DFT results

formula, symmetry, case, functional, remark, result
quartz (SiO2), P3221, "Cu(i)-Zr(Si) pair, charge +1, atom: Cu with 4 O at 2.03 to 2.14 Å, part of the defect", r2SCAN ΔSCF, "such values missed their lab check, which had only other elements", "Cu 2p XPS chemical shift vs. interstitial Cu (q = +1) -0.33 eV; initial-state component of the Cu 2p XPS chemical shift, referenced to the copper interstitial in the +1 charge state -0.14 eV; final-state contribution to the Cu 2p core-level shift relative to interstitial Cu in charge state +1 -0.19 eV"
monoclinic HfO2, P21/c, "Cu(i)-Zr(Hf) pair, charge +1, atom: Cu with 4 O at 1.91 to 2.44 Å, 2 Hf at 2.57 to 2.68 Å and 1 Zr at 2.70 Å, part of the defect", HSE06 ΔSCF on r2SCAN geometries, "such values missed their lab check, which had only other elements", Cu 2p core-level shift with respect to Cu_Hf in the -3 charge state 3.32 eV